V$_{2}$Sc [No. 139], (1 1 0) surface plane, 6.7 Å thin film by r²SCAN -> surface formation energy 2.14 J m-2
LuPb2 [I4/mmm], (001) surface, 11.0 Å film by r²SCAN -> surface formation energy 0.36 J m-2
GaCu$_{2}$Ni$_{3}$ [No. 65], (1 0 0) surface plane, 7.3 Å thin film by HSE06 (remark: doubtful: it includes the strain energy of another functional's geometry) -> surface formation energy 1.78 J m-2
Ga$_{4}$CuIr$_{2}$Sr [No. 166], (11$\bar{2}$0) surface plane, 6.3 Å thin film by PBEsol -> surface formation energy 1.13 J m-2
Ni3GeSe4 [I-42m], (100) surface, 5.4 Å film by HISS (remark: doubtful: it includes the strain energy of another functional's geometry) -> surface formation energy 0.27 J m-2
BaAg2Al2 [P4/nmm], (100) surface, 4.6 Å film by HSE06 (remark: doubtful: it includes the strain energy of another functional's geometry) -> surface formation energy 0.71 J m-2
InHg$_{2}$AgS$_{4}$ [No. 8], (0 1 0) surface plane, 6.2 Å thin film by r²SCAN -> surface formation energy 0.25 J m-2
La2STe2 [Cmc21], (110) surface, 8.7 Å film by PBEsol -> surface formation energy 0.71 J m-2